Calculated properties

According to LAK on r2SCAN geometries, a Zn atom (bonded to 4 O; 3.88 Å from the defect) at an O vacancy (charge +2; the missing O was bonded to 3 In; nearest metals In at 1.9 Å, In at 2.2 Å, In at 2.6 Å, In at 3.5 Å and In at 3.7 Å) in amorphous In-Ga-Zn oxide (In:Ga:Zn = 10:1:1) (remark: such values missed their lab check; a learned potential made the glass; the structure isn't a minimum in HSE06; includes a lasting rearrangement of the glass) has a ⁶⁷Zn quadrupole coupling C_Q (eQV_zz/h) of 23.0 MHz.
According to HSE06 on r2SCAN geometries, a Zn atom (bonded to 4 O; to 5 O without the defect; 3.99 Å from the defect) at an O vacancy (charge 0; the missing O was bonded to 2 In, 1 Ga and 1 Zn; nearest metals Zn at 1.4 Å, In at 2.3 Å, In at 2.4 Å, Ga at 2.4 Å and Zn at 3.5 Å) in amorphous In-Ga-Zn-O (In:Ga:Zn = 2:1:1) (remark: such values missed their lab check; a learned potential made the glass; it may ionize in a larger cell; the sign means little, as η is near 1) has a ⁶⁷Zn quadrupole coupling C_Q (eQV_zz/h) of -25.2 MHz.
According to r2SCAN meta-GGA, a Zn atom (bonded to 4 O at 1.97 to 2.05 Å) in amorphous In-Ga-Zn oxide (In:Ga:Zn = 4:1:1) (defect-free, quenched sample 4) (remark: such values missed their lab check; a learned potential made the glass) has a ⁶⁷Zn quadrupole coupling C_Q (eQV_zz/h) of -15.5 MHz and an EFG asymmetry parameter η of 0.59.
According to HSE06 on r2SCAN geometries, a Zn atom (bonded to 4 O; 3.95 Å from the defect) at an O vacancy holding one H (charge +1; as H on metal; the missing O was bonded to 3 In and 1 Ga; nearest metals Ga at 1.9 Å, In at 2.3 Å, In at 2.4 Å, In at 2.5 Å and In at 3.0 Å) in low-density non-crystalline InGaZnO$_4$ (mass density 5.53 g/cm³) (remark: such values missed their lab check; a learned potential made the glass) has a ⁶⁷Zn quadrupole coupling C_Q (eQV_zz/h) of -25.2 MHz.
At the r2SCAN with semicore states level, a Zn atom (bonded to 4 O at 1.93 to 2.02 Å) in amorphous In-Zn mixed oxide with a molar In-to-Zn ratio of 1:5 (pristine, quenched model 2) (remark: such values missed their lab check; a learned potential made the glass) shows a ⁶⁷Zn quadrupole coupling C_Q (eQV_zz/h) of -20.4 MHz.
According to LAK on r2SCAN geometries, a Zn atom (neighbours O at 1.88, 1.89 and 1.96 Å; nearest metal Ga at 2.89 Å; 3.06 Å from the defect) at an O vacancy (charge +2; the missing O was bonded to 2 Ga and 2 Zn; nearest metals Ga at 2.5 Å, Zn at 2.6 Å, Zn at 3.0 Å, Ga at 3.1 Å and Zn at 3.1 Å) in amorphous Ga-Zn mixed oxide with a molar Ga-to-Zn ratio of 1:1 (remark: such values missed their lab check; a learned potential made the glass) has a ⁶⁷Zn quadrupole coupling C_Q (eQV_zz/h) of 49.7 MHz and an EFG asymmetry parameter η of 0.47.
At the HSE06 on r2SCAN geometries level, a Zn atom (bonded to 4 O; to 5 O without the defect; 2.77 Å from the defect) at interstitial H (charge +1; as a hydroxyl; nearest metals Zn at 2.3 Å, Ga at 2.5 Å, In at 2.7 Å, Zn at 2.8 Å and Ga at 3.0 Å) in amorphous In-Ga-Zn oxide (In:Ga:Zn = 1:2:1) (remark: such values missed their lab check; a learned potential made the glass; includes a lasting rearrangement of the glass) shows a ⁶⁷Zn quadrupole coupling C_Q (eQV_zz/h) of 34.7 MHz.
At the r2SCAN meta-GGA level, a Zn atom (bonded to 5 O at 1.93 to 2.26 Å) in amorphous In-Ga-Zn-O (In:Ga:Zn = 3:1:2) (pristine, quenched model 6) (remark: such values missed their lab check; a learned potential made the glass) shows a ⁶⁷Zn quadrupole coupling C_Q (eQV_zz/h) of 14.2 MHz and an EFG asymmetry parameter η of 0.31.
At the LAK on r2SCAN geometries level, a Zn atom (bonded to 4 O; 3.72 Å from the defect) at interstitial H (charge -1; as H on metal; nearest metals In at 1.8 Å, Zn at 1.9 Å, In at 2.3 Å, Ga at 2.5 Å and Zn at 3.4 Å) in amorphous In-Ga-Zn-O (In:Ga:Zn = 5:1:3) (remark: such values missed their lab check; a learned potential made the glass; usually not the lowest form at this charge) shows a ⁶⁷Zn quadrupole coupling C_Q (eQV_zz/h) of 9.9 MHz.
According to HSE06 on r2SCAN geometries, a Zn atom (bonded to 5 O; 3.82 Å from the defect) at an O vacancy holding one H (charge +1; as H on metal; the missing O was bonded to 4 In; nearest metals In at 2.0 Å, In at 2.2 Å, In at 2.8 Å, In at 3.0 Å and In at 3.6 Å) in amorphous In-Zn mixed oxide with a molar In-to-Zn ratio of 5:1 (remark: such values missed their lab check; a learned potential made the glass) has a ⁶⁷Zn quadrupole coupling C_Q (eQV_zz/h) of 34.8 MHz.
At the LAK on r2SCAN geometries level, a Zn atom (bonded to 4 O; 3.92 Å from the defect) at an O vacancy holding one H (charge +1; as H on metal; the missing O was bonded to 1 In, 1 Ga and 1 Zn; nearest metals Ga at 1.6 Å, In at 2.1 Å, Zn at 2.4 Å, Zn at 3.2 Å and Zn at 3.3 Å) in amorphous In-Ga-Zn-O (In:Ga:Zn = 1:1:2) (remark: such values missed their lab check; a learned potential made the glass; the sign means little, as η is near 1) shows a ⁶⁷Zn quadrupole coupling C_Q (eQV_zz/h) of -10.9 MHz.
According to HSE06 on r2SCAN geometries, a Zn atom (bonded to 4 O; 3.35 Å from the defect) at an O vacancy holding one H (charge +1; as H on metal; the missing O was bonded to 3 In and 1 Zn; nearest metals Zn at 2.2 Å, In at 2.2 Å, In at 2.3 Å, In at 2.3 Å and Zn at 3.4 Å) in amorphous In-Zn mixed oxide with a molar In-to-Zn ratio of 2:1 (remark: such values missed their lab check; a learned potential made the glass) has a ⁶⁷Zn quadrupole coupling C_Q (eQV_zz/h) of 27.3 MHz.